Formula, Space group, Method, Result
trigonal intermetallic Nb3V2W4, #164, r2SCAN meta-GGA, density of states at the Fermi level 0.83 per eV per atom
hexagonal SmCo4B (samarium cobalt boride), #191, r2SCAN meta-GGA, interband ε2 at 3 eV 15; interband ε2 at 5 eV 7.1
Mg14GaSi, P-6m2, r2SCAN meta-GGA, average volume per atom 21.2 Å3/atom
Y2CuSn4, Amm2, r2SCAN meta-GGA, formation energy -0.52 eV/atom
tetragonal La5SnSb4 (lanthanum tin antimonide), #87, r²SCAN+rVV10, occupied Sn 5p band center relative to the Fermi level -0.77 eV; number of 5s electrons per antimony atom in filled states 1.5; occupied Sb 5s band center relative to the Fermi level -8.33 eV; number of 5p electrons per antimony atom in filled states 3.8; occupied Sb 5p band center relative to the Fermi level -1.54 eV
tetragonal intermetallic ScZr2Zn, #139, r2SCAN meta-GGA, color coordinate L* 77; color coordinate a* 3; b* coordinate in CIELAB colour space 1; CIELAB chroma C* 3
monoclinic MnNb(PO4)2, #11, r²SCAN+U shifted to the HSE06 gap, long-wavelength refractive index 1.80; electronic dielectric constant 3.23; index of refraction at 589 nm 1.94; long-wavelength birefringence 0.044; birefringence value (Δn) at λ = 589 nm 0.217; photon energy hν at the 1 per micron onset of direct absorption 2.13 eV
orthorhombic intermetallic Mn2NiRh5, #55, r2SCAN meta-GGA, formation energy -0.20 eV/atom
Cd(HF)(AsF6)2, P21/c, r2SCAN meta-GGA, number of 1s electrons per hydrogen atom in filled states 0.2; occupied H 1s band centre relative to the VBM -5.17 eV; number of 2p electrons per fluorine atom in filled states 5.6; occupied F 2p band centre relative to the VBM -1.82 eV
monoclinic intermetallic WMo3, #8, r2SCAN meta-GGA, elastic tensor component C11 458 GPa; elastic tensor component C12 225 GPa; elastic tensor component C13 167 GPa; elastic tensor component C22 459 GPa; elastic tensor component C23 167 GPa; elastic tensor component C33 519 GPa
Ba3Sc2PuO9, P-3m1, r²SCAN+U, mean atoms-in-molecules (AIM) basin volume for Ba 22.7 Å³; mean atoms-in-molecules (AIM) basin volume for Sc 8.3 Å³; mean atoms-in-molecules (AIM) basin volume for Pu 13.2 Å³; mean atoms-in-molecules (AIM) basin volume for O 13.8 Å³
tetragonal intermetallic ScVRu2, #123, r2SCAN meta-GGA, 3d-projected local density of states at the Fermi level per eV per scandium atom 0.12; 3d-projected local density of states at the Fermi level per eV per vanadium atom 0.92; 4d-projected local density of states at the Fermi level per eV per ruthenium atom 0.19
rhombohedral intermetallic NbBe3, #166, r2SCAN meta-GGA, density of states at the Fermi level 0.29 per eV per atom
MnRhZn2, I4/mmm, r2SCAN meta-GGA, number of 3d electrons per manganese atom in filled states 5.6; occupied Mn 3d band center relative to the Fermi level -3.30 eV; number of 4d electrons per rhodium atom in filled states 8.7; occupied Rh 4d band center relative to the Fermi level -2.55 eV; number of 3d electrons per zinc atom in filled states 10; occupied Zn 3d band center relative to the Fermi level -7.56 eV
Ag2FeF8, P-3m1, HSE06 hybrid DFT, calculated energy gap 0.00 eV
hexagonal Ca(SeH)I, #186, r²SCAN+rVV10, electron effective mass for density of states calculations 1.8 m₀; effective density of states in the conduction band at 300 K 6.3e+19 cm⁻³; energy separation to the next conduction band 0.08 eV; hole effective mass mp* 1.6 m₀; valence band DOS mass 2.6 m₀; effective density of states at the valence band edge at 300 K 1e+20 cm⁻³